Computed values

Crystal	Space group	Case	Method	Remark	Result
Nb2S3Se	-	sheet, cell parameters taken from Mo2S3Se	DFT-PBEsol	-	density of states within about 0.2 eV of the Fermi level 0.845 states/eV per atom
hcp Co	P63/mmc	-	optB88-vdW	without LO-TO splitting	highest zone-center phonon 251 cm-1
ScYN2	#156	-	DFT-PBE	-	electron effective mass 0.69 m_e
rhombohedral KNbO3	#160	-	DFT-PBE	-	calculated smallest direct gap 3.208 eV